## monoclinic Ga2O3, In substituting for Ga paired with Ca substituting for Ga, Ga site (6 × O, 1.94–2.07 Å), q = -1
r2SCAN results
Bader charge of Ga (mean over 2 atoms 4.1 Å from the defect's centre): 2.00 e

## aqueous cleavage of the Sn-O bond of Sn(OH)3-OGa(OH)2(H2O) (a cluster model of an oxide of In, Ga, Zn or Sn, such as IGZO or ITO) by H2O2 (keeping its O-O bond), 3 extra explicit H2O, [etchant] = 1 M, incoming ligand coordinates to the metal first
PBE0-D3(BJ)/SMD//B3LYP-D4 results
remark: this method missed its lab check; includes the metal's uptake of water; the metal may hold too few waters; forms with a further bridge, which can be much lower, were left out
Gibbs energy of the first transition state relative to the separated reactants (Sn-O forms, 25 °C): -27.7 kJ/mol
Gibbs energy of the first intermediate relative to the separated reactants (with the bond whole and a new group other than water on the metal, 25 °C): -53.7 kJ/mol
Gibbs energy of the second transition state relative to the separated reactants (H transfer, 25 °C): -43.6 kJ/mol

## amorphous ternary oxide containing gallium and zinc in a mole ratio of 2 to 1, Ga atom (with a share of the trapped electrons; neighbours O at 1.84, 1.91 and 2.28 Å; nearest metal Zn at 2.36 Å; 3.2 Å from the defect) at interstitial H (charge -1; as a hydroxyl; nearest metals Ga at 2.4 Å, Zn at 2.5 Å, Zn at 2.6 Å, Zn at 2.6 Å and Ga at 2.7 Å)
LAK ΔSCF on r2SCAN geometries results
remark: not checked against measurements; a learned potential made the glass; metals trap two of the electrons; includes a lasting rearrangement of the glass; without the cell's charged background, about 0.2 eV higher per unit of positive charge
core-level Ga 2p binding-energy shift (relative to its element's mean in the defect-free film): -0.36 eV

## Al8SbAs7 (F-43m), Ag substituting for Al, site 16e of an ordered alloy, 4 As neighbours, ⟨d⟩ = 2.48 Å, most favourable growth regime, elemental-referenced chemical potentials of 0 eV (Ag) and -0.54 eV (Al)
r2SCAN with HSE06 band edges results
remark: not checked against measurements
formation energy with Fermi level at valence band top (charge -2): 3.98 eV

## the aqueous cleavage of the Si-N bond of Si(NH2)(OH)2-N(SiH3)2 (a cluster model of silicon nitride) by H3PO4 with H3O⁺, 3 further explicit waters, etchant at 1 mol/L, its parts already together, associative path
ωB97M-V/C-PCM//B3LYP-D4 results
remark: this method missed its lab check
Gibbs energy of the reactant complex relative to the separated reactants (25 °C): -12.8 kJ/mol
Gibbs energy of the first transition state relative to the separated reactants (Si-O forms, 25 °C): 3.3 kJ/mol
Gibbs energy of the first intermediate relative to the separated reactants (adduct, 25 °C): -24.8 kJ/mol
Gibbs energy of the second transition state relative to the separated reactants (2 H transfers, 25 °C): 31.9 kJ/mol
Gibbs energy of the second intermediate relative to the separated reactants (adduct, 25 °C): -23.2 kJ/mol
Gibbs energy of the third transition state relative to the separated reactants (Si-N breaks, 25 °C): -12.9 kJ/mol

## ZrHfO4 (Pc), Cr substituting for Hf, polar orthorhombic phase, Hf and Zr in alternate (001) planes, charge -2, spin 2, about C1 symmetry, nucleus: O with 1 Cr at 2.05 Å, 1 Hf at 2.07 Å and 1 Zr at 2.07 Å, 2.05 Å from the atom with the most spin
r2SCAN on HSE06 geometries results
quadrupole coupling eQVzz/h of ¹⁷O: 1.57 MHz
net spin on the atom (in its Voronoi cell): 0.028 electrons

## CuAu-type GaInAs2, Ir substituting for Ga, alloy with ordered site occupancies, energetically preferred defect structure taken separately for each charge
DD-r2SCAN results
remark: not checked against measurements
lowest principal value of the elastic dipole (positive if it expands the crystal) (charge +2, Fermi level at the valence band top): -2.9 eV
middle principal value of the elastic dipole (positive if it expands the crystal) (charge +2, Fermi level at the valence band top): 1.9 eV
highest principal value of the elastic dipole (positive if it expands the crystal) (charge +2, Fermi level at the valence band top): 1.9 eV

## Ti diffusion along the coincidence interface of Mo(110) with Ti-terminated TiN(111), 14:13 lattice match, 0.8° rotation, strains of 0.2% and -2.7% in TiN
PBEsol results
remark: the same calculation in r2SCAN missed its lab check; an idealized interface
migration barrier of the pair of substitutional Ti and a vacancy on Mo sites (along [-111]): 1.39 eV
migration barrier of the pair of substitutional Ti and a vacancy on Mo sites (along [1-12]): 1.39 eV

## pristine Ni(111), ordered monolayer of the thiol C12H26S (R-SH → RS* + ½ H2, R = dodecyl)
BEEF-vdW on rev-vdW-DF2 geometries results
remark: not checked against measurements; a small difference, which magnifies errors
reaction energy per added molecule (on going from 3.85 to 4.81 per nm², negative if favourable): -2.1 eV

## TaAs (I4_1md), free-standing (001) slab, 1.17 nm thick,, 8 at. layers, dissimilar faces, top Ta-term. with ordered F(ads), 8.4 at./nm², T = 300 K, I ∥ lower-conductance in-plane <100>, atomic-sphere-projected
r2SCAN results
share of the ballistic conductance (layer 6 from the top, As): 3.1 %
share of the ballistic conductance (layer 7 from the top, Ta): 13.9 %
share of the ballistic conductance (layer 8 from the top, As): 18.4 %

## the gas-phase protolysis ScCl3 + HBr → ScBrCl2 + HCl
ωB97M-V//ωB97X-D3(BJ) results
remark: this method missed its lab check on transition metals' reaction enthalpies
reaction enthalpy at 298 K: 0.0 kJ/mol
Gibbs energy of reaction at 100 °C and 1 bar: -2.5 kJ/mol
Gibbs energy of reaction at 200 °C and 1 bar: -3.1 kJ/mol
Gibbs energy of reaction at 300 °C and 1 bar: -3.6 kJ/mol
Gibbs energy of reaction at 400 °C and 1 bar: -4.2 kJ/mol

## rhombohedral AlLaO3 (R-3c), migration of the Si interstitial, path: the lowest for long-range travel, charge +4
r2SCAN results
remark: rough, as the host's stress is far from linear; depends on the cell's size; a rival form or path lies close; not checked against measurements
migration volume (positive if pressure raises the barrier): 5.9 Å³
slope of the migration barrier with tensile biaxial strain in the (001) plane: 64 meV/%
slope of the migration barrier with tensile strain under uniaxial stress along [100] (minimum over orientations): -92 meV/%
slope of the migration barrier with tensile strain under uniaxial stress along [100] (maximum over orientations): 93 meV/%

## a-HfO2/a-In3GaZn2O8 stack, Ga atom (bonded to 4 O at 1.85 to 1.89 Å and 1 F at 2.17 Å; bonded to the added F; 3.6 Å into the amorphous In3GaZn2O8 from the interface) at an O vacancy with added F (charge +1; 2.8 Å into the amorphous In3GaZn2O8 from the interface) in a stack
HSE06 ΔSCF results
remark: atoms' shifts narrowly missed their lab check; one small model of the interface
core-level Ga 2p binding-energy shift (relative to the same atom without the defect): 0.57 eV

## monoclinic HfO2, Nb substituting for Hf paired with In substituting for Hf, energetically preferred configuration in each charge state
HSEsol results
remark: its two charges lie on unlike sites or axes; not checked against measurements
transition level above valence band (0/-1): 4.10 eV
pressure coefficient of the transition level's height above the valence band (0/-1): 26 meV/GPa
pressure coefficient of the transition level's depth below the conduction band (0/-1): -15 meV/GPa

## Σ3 (112)[1-10] symmetric tilt grain-boundary diffusion of interstitial N in CsCl-type RuAl
RPBE results
remark: not checked against measurements
segregation energy from the same defect in bulk RuAl (negative if bound): -0.96 eV

## Al2Pt (Fm-3m), rearranged defect that replaces one Al with C
r2SCAN results
distance from the C defect atom to the nearest Pt site of the perfect lattice: 0.75 Å